Computed values

Formula & System & Theory & Remark & E$_{slab}$+ads − E$_{slab}$ − E$_{ads}$,free [eV] \\
\hline
H$_2$ on α-cristobalite SiO$_2$(101) with 4.9 Si-CH$_3$/nm² & non-dissociative adsorption, θ = 0.61 nm⁻² & rev-vdW-DF2//r2SCAN+rVV10 & not checked against measurements & -0.06 \\